Calculated properties

Q: What does r²SCAN+rVV10 give for the (021) surface of SnS (Cmcm) (ending in Sn over S)?
A: The displacement of surface tin atoms away from the middle of the slab is -0.16 Å.

Q: What does r²SCAN give for the orthorhombic Mn2B (111) surface (Mn termination above 2 Mn)?
A: The displacement of surface manganese atoms away from the middle of the slab is 0.07 Å.

Q: What does r²SCAN give for the CaSi2 (001) surface (I41/amd, No. 141) (half a plane of Ca termination above Si)?
A: The displacement of surface calcium atoms away from the middle of the slab is -0.14 Å.

Q: What does r²SCAN give for the LaZn2PN4 (100) surface (I-42m, No. 121) (2 N termination above LaZn2P)?
A: The displacement of surface nitrogen atoms away from the middle of the slab is -0.07 Å.

Q: What does r²SCAN give for the SrRu2O6 (10-10) surface (P63/mcm, No. 193) (half a plane of SrO2 termination above Ru)?
A: The displacement of surface oxygen atoms away from the middle of the slab is 0.02 Å and the displacement of surface strontium atoms away from the middle of the slab is -0.69 Å.

Q: What does r²SCAN+rVV10 give for the Ba2SnS4 (100) surface (Ama2, No. 40) (half a plane of Ba termination above S)?
A: The displacement of surface barium atoms away from the middle of the slab is -0.28 Å.

Task: estimate the r²SCAN result for the HoSe2 (100) surface (P4/nmm, No. 129) (HoSe2 termination above HoSe2).
Answer: displacement of surface holmium atoms away from the middle of the slab -0.31 Å

Q: What does r²SCAN give for the Co5Si (010) surface (Pmmn, No. 59) (half a plane of CoSi termination above 2 Co)?
A: The displacement of surface cobalt atoms away from the middle of the slab is -0.15 Å and the displacement of surface silicon atoms away from the middle of the slab is -0.17 Å.

Task: estimate the r²SCAN+rVV10 result for the (11-1) surface of C6H8MnO4 (C2/c) (ending in H over H and MnHO).
Answer: displacement of surface hydrogen atoms away from the middle of the slab 0.17 Å

Q: What does r²SCAN give for the Co5Ni2 (112) surface (C2/m, No. 12) (Co5Ni2 termination above Co5Ni2)?
A: The displacement of surface nickel atoms away from the middle of the slab is -0.02 Å and the displacement of surface cobalt atoms away from the middle of the slab is -0.06 Å.

Task: estimate the r²SCAN+rVV10 result for the TeSeO (100) surface (P21/m, No. 11) (Se termination above O).
Answer: displacement of surface selenium atoms away from the middle of the slab 0.15 Å

Task: estimate the r²SCAN result for the Zn3(AsO4)2 (010) surface (P21/c, No. 14) (half a plane of Zn termination above O).
Answer: displacement of surface zinc atoms away from the middle of the slab -0.78 Å

Q: What does r²SCAN+rVV10 give for the Ca2GaGeP (100) surface (P21/m, No. 11) (CaP termination above Ca)?
A: The displacement of surface phosphorus atoms away from the middle of the slab is 0.16 Å and the displacement of surface calcium atoms away from the middle of the slab is -0.27 Å.

Task: estimate the r²SCAN result for the (11-1) surface of PbBiO(AsO4) (C2/m) (ending in Pb over O).
Answer: displacement of surface lead atoms away from the middle of the slab -0.10 Å

Q: What does r²SCAN give for the VAuGa (100) surface (P4/nmm, No. 129) (VAuGa termination above VAuGa)?
A: The displacement of surface vanadium atoms away from the middle of the slab is 0.00 Å, the displacement of surface gold atoms away from the middle of the slab is -0.17 Å and the displacement of surface gallium atoms away from the middle of the slab is -0.01 Å.

Task: estimate the r²SCAN+rVV10 result for the AgHg2AlTe4 (110) surface (I-42m, No. 121) (half a plane of Hg termination above Te).
Answer: displacement of surface mercury atoms away from the middle of the slab -0.98 Å

Task: estimate the r²SCAN result for the rock-salt TiC (111) surface (half a plane of Ti termination above C).
Answer: displacement of surface titanium atoms away from the middle of the slab -0.26 Å

Q: What does r²SCAN give for the VPt8 (100) surface (I4/mmm, No. 139) (Pt termination above 2 Pt)?
A: The displacement of surface platinum atoms away from the middle of the slab is -0.17 Å.

Task: estimate the r²SCAN+rVV10 result for the wurtzite CdSe (10-10) surface (CdSe termination above CdSe).
Answer: displacement of surface cadmium atoms away from the middle of the slab -0.64 Å and displacement of surface selenium atoms away from the middle of the slab 0.22 Å

Task: estimate the r²SCAN result for the MgRu2O6 (100) surface (P42/mnm, No. 136) (2 O termination above O).
Answer: displacement of surface oxygen atoms away from the middle of the slab 0.15 Å

Task: estimate the r²SCAN result for the La6Ir3Au2 (001) surface (C2/m, No. 12) (half a plane of Au termination above 3 La).
Answer: displacement of surface gold atoms away from the middle of the slab -0.04 Å

Task: estimate the r²SCAN result for the (010) surface of MgVO3 (Cmcm) (ending in O over MgV).
Answer: displacement of surface oxygen atoms away from the middle of the slab -0.03 Å

Q: What does r²SCAN+U give for the 2H-AgFeO2 (10-11) surface (half a plane of Fe termination above O)?
A: The displacement of surface iron atoms away from the middle of the slab is -0.41 Å.

Q: What does r²SCAN give for the epsilon-Bi2O3 (100) surface (Pccn, No. 56) (Bi termination above O)?
A: The displacement of surface bismuth atoms away from the middle of the slab is -0.01 Å.